Calculated properties

In-doped polar orthorhombic HfO2 (Pca2₁) with In on 12.5% of cation sites and charge-compensating vacancies on 3.12% of O sites, at zero stress, one Hf28In4O62 SQS realization, spatially uniform switching, roles of polar and spacer layers exchanged / r2SCAN+rVV10 / average anion displacement relative to the cations: 0.498 angstrom / mean effective charge of an anion over its switching displacement: -1.94 e
one Mo atom on free-standing monolayer 1H-WS2 with one W vacancy / rev-vdW-DF2 on r2SCAN+rVV10 geometries (remark: the same calculation in r2SCAN+rVV10 missed its lab check) / E_b at the lowest-energy site, relative to the free atom (positive = bound): 13.55 eV / most favourable site energy, adatom on the perfect sheet taken as zero: -12.58 eV
clean vicinal Si(001)-2×1 with rebonded SB steps, reaction Si3H8(g) → SiH(SiH3)2* + H* (dissociative adsorption) at the two atoms of the upper terrace's last dimer (bare Si and bare Si), 4.73 nm² surface cell / r2SCAN+rVV10 (remark: this method missed its lab check on barriers; the steps were kept buckled, though a level form with spins is lower in some methods) / activation barrier from the adsorbed state: 0.53 eV / TS energy vs. separated reactants: -0.33 eV / activation energy for the back reaction: 2.13 eV / overall activation energy, largest rise from any state to a later one: 0.53 eV
In-Ga-Zn oxide (amorphous, 5:1:3 metal atomic ratio), O atom (bonded to 1 In and 3 Zn; 3.04 Å from the defect) at an O vacancy (charge 0; the missing O was bonded to 2 In, 1 Ga and 1 Zn; nearest metals Ga at 1.8 Å, In at 2.1 Å, In at 2.1 Å, Zn at 2.5 Å and Ga at 3.5 Å) / LAK on r2SCAN geometries (remark: such values missed their lab check; a learned potential made the glass) / ¹⁷O quadrupole coupling constant (C_Q): -1.68 MHz